Calculated properties

Compound	System	Theory	Remark	Result
the reaction C2H6* → 2 CH3* on Sc/Si-terminated ScSi(010) (axes c < a < b)	-	rev-vdW-DF2	this method missed its lab check	activation energy from the adsorbed reactant 2.14 eV; apparent activation energy relative to the gas-phase reactant 1.77 eV
an In dangling bond (backed by two P and one O) near the interface of Al2O3 on In-terminated InP(001)	0.4 Å into the InP from interface 2, the lower cation-terminated (001) face of InP against Al2O3, total charge 0, reaction: In-H → H in one of that atom's back bonds	HSE06 + transition-state theory with a kT/h prefactor	one path at one site in one model; the bonds that change differ from those named; the products have a lower arrangement; not checked against measurements	decadic logarithm of the ZPVE-corrected rate constant of the reverse reaction in s⁻¹ at 125 °C 3.0; decadic logarithm of the ZPVE-corrected rate constant of the reverse reaction in s⁻¹ at 400 °C 7.3
α-quartz SiO2(0001) with 9.7 geminal silanols per nm²	etch step (*O)2Si(OH)2 + HCl(g) + H2O(g) → (*O)2SiCl(OH) + H2O(g) + H2O(g) (HCl replacing OH, with H2O as the proton's relay), 1.44 nm² cell	r2SCAN+rVV10	not checked against measurements	energy of the separated products relative to the separated reactants 0.48 eV; energy of the adsorbed product state with respect to the separated reactants -0.31 eV; combined desorption energy of the two gas-phase products 0.80 eV
the reaction AlCl* → Al* + Cl* on Al/Rh-terminated RhAl(110) precovered with 8.9 O per nm²	1.01 nm² cell	RPBE//rev-vdW-DF2	the surface itself rearranges; the saddle has no imaginary mode on a rigid slab; the layer rearranges into a higher form than its reference, and a lower one may exist; may include a further rebuilding of the surface	reverse barrier height, E_b,rev, from products at infinite separation on the surface 1.14 eV